Simulation summary

vdW-DF3-opt2 predicts that WNb (space group P4/nmm, no. 129) (remark: doubtful) has a ΔE relative to the Fd-3m configuration of 21.07 meV/atom.
DFT (LDA) predicts that WTi (space group P42/mmc, no. 131) (remark: doubtful: it includes the strain energy of another functional's geometry) has a ΔE relative to the Fd-3m configuration of 5.813 meV/atom.
PET-OMat-S (machine-learned potential) gives NbTa (space group P4/mmm, no. 123) a ΔE relative to the Fd-3m configuration of -0.496 meV/atom.